DFT results

formula, space group, theory, remark, second-order elastic constant C44 [GPa], Poisson's ratio from the Hill-averaged bulk and shear moduli, longitudinal sound speed in the polycrystalline material [km s⁻¹], polycrystalline transverse sound velocity [km s⁻¹], elastic Debye temperature θD [K]
hexagonal Mo1 N2 Nb1, "P-6m2, hexagonal", PET-OMAD-S (machine-learned potential), -, 183.7, 0.287, 7.724, 4.225, 648.7
trigonal Al2 Co1 Ti1, "P3m1, trigonal", EAM (force field), doubtful: it relaxed to a cell whose proportions differ from the given one's by over 8%, 24.82, 0.333, 5.593, 2.801, 374.3
CuGaSn2O6, R3, SevenNet-0 (machine-learned potential), -, 35.59, 0.347, 5.637, 2.731, 401.1
trigonal Cr1 Mo1 N4 W2, "P-3m1, trigonal", MACE-MPA-0 (machine-learned potential), -, 183.4, 0.303, 7.320, 3.895, 607.9
tetragonal Au1 Li1 O1, "I4/mmm, tetragonal", MACE-MPA-0+D3(BJ) (machine-learned potential), -, 16.75, 0.328, 3.610, 1.827, 258.5
tetragonal Co3 Fe2 Ni3, "P-4m2, tetragonal", PET-OMat-S (machine-learned potential), -, 138.1, 0.287, 5.763, 3.151, 470.4
trigonal Co1 Pd1 Pt1, "P3m1, trigonal", SevenNet-0 (machine-learned potential), -, 51.25, 0.323, 4.218, 2.157, 297.8
rhombohedral Al1 Cu3 In1 O6, "R3m, rhombohedral", SevenNet-l3i5 (machine-learned potential), -, 8.74, 0.441, 5.612, 1.823, 272.1